## Y8TeSeS6 (space group Immm)
r2SCAN results
E_f: -2.1 eV per atom

## Hf4ZrS8Te2 (space group C2/m), two-dimensional structure, layer count 1
PET-MAD-S 1.6 (machine-learned potential) results
remark: doubtful: it includes the strain energy of another functional's geometry
E_f: -1.6 eV per atom

## MoWSi6C8 (space group Amm2)
LDA results
remark: doubtful: it includes the strain energy of another functional's geometry
E_f: 0.2 eV per atom

## ZrSn2SSe5 (space group Cm)
PET-OMAD-S+D3(BJ) (machine-learned potential) results
E_f: -0.7 eV per atom

## Mn2Ni4Au2N (space group I4/mmm)
LDA results
remark: not the ground state; doubtful: it includes the strain energy of another functional's geometry
E_f: -0.1 eV per atom

## AuHf (space group P4/nmm)
OFR2 results
remark: doubtful: it includes the strain energy of another functional's geometry
E_f: -0.6 eV per atom

## ZrNbSe4 (space group P2/m), two-dimensional structure, layer count 1
LDA results
remark: doubtful: it includes the strain energy of another functional's geometry
E_f: -1.0 eV per atom

## CaO2 (space group C2/c)
LDA results
remark: doubtful: it includes the strain energy of another functional's geometry
E_f: -2.4 eV per atom
experiment: CaO2 (CaC2 type, I4/mmm): formation enthalpy -157.5 kcal/mol (298 K)

## BaAu2GeS2Se2 (space group P21212)
HSE06 results
E_f: -0.8 eV per atom

## Pb2FeTaO6 (lead iron tantalate) (space group I4/m)
r²SCAN+rVV10 results
remark: not the ground state; doubtful: it includes the strain energy of another functional's geometry
E_f: -2.1 eV per atom

## ZrPd5Ag2 (space group I4/mmm)
HSE06 results
remark: doubtful: it includes the strain energy of another functional's geometry
E_f: -0.6 eV per atom

## Ca4NiS6 (space group R-3c)
PET-OMat-S (machine-learned potential) results
E_f: -1.5 eV per atom

## SrGa2Al (space group Pnma)
r2SCAN results
E_f: -0.5 eV per atom

## Ag2CrGaF8 (space group Cmmm)
r2SCAN results
E_f: -2.4 eV per atom

## Ba6MoWO12 (space group R-3)
PBEsol results
E_f: -2.7 eV per atom

## WRuNi2 (space group I-4m2)
GAM results
remark: doubtful: it includes the strain energy of another functional's geometry
E_f: 0.0 eV per atom

## ZrMo3Hf2Ta2C4N4 (space group C2/m)
r2SCAN results
E_f: -0.9 eV per atom

## HfTiSe3Te (space group Pm), two-dimensional structure, layer count 1
r2SCAN results
remark: doubtful: it includes the strain energy of another functional's geometry
E_f: -1.3 eV per atom

## Ca2ZrSnP4 (space group P2/m)
PBEsol results
E_f: -0.9 eV per atom

## K4Ba4Hg4Bi3Sb (space group P-43m)
LDA results
remark: doubtful: it includes the strain energy of another functional's geometry
E_f: -0.6 eV per atom

## V5RhPt4 (space group P4/mmm)
PET-OMat-S (machine-learned potential) results
E_f: -0.5 eV per atom

## MnCo2Se6 (space group C2/m), two-dimensional structure, layer count 1
rVV10 results
E_f: -0.2 eV per atom

## Mo4W2Si3 (space group C2)
PET-OMat-S (machine-learned potential) results
E_f: 0.4 eV per atom

## La4Al3GaO12 (space group P-1)
MACE-MPA-0 (machine-learned potential) results
E_f: -3.3 eV per atom

## CsBr2 (space group I4/mmm)
PET-MAD-S 1.6 (machine-learned potential) results
E_f: -1.5 eV per atom

## Mo3Ga3B (space group Imm2)
PBEsol results
E_f: 0.1 eV per atom

## YSc2PtGa3Ge2 (space group Amm2)
MS-B86bl results
remark: doubtful: it includes the strain energy of another functional's geometry
E_f: -0.9 eV per atom

## YHf2Rh3 (space group P4/mmm)
r2SCAN results
E_f: -0.9 eV per atom

## Cs2CdPb (space group Cmcm)
LDA results
remark: doubtful: it includes the strain energy of another functional's geometry
E_f: -0.2 eV per atom

## HfPd4Zn5 (space group P4/mmm)
LDA results
remark: doubtful: it includes the strain energy of another functional's geometry
E_f: -0.5 eV per atom

## ZnSnAsSb (space group I212121)
LDA results
E_f: 0.0 eV per atom

## Zn2CdHgTe3Se (space group Cm)
PBEsol results
E_f: -0.4 eV per atom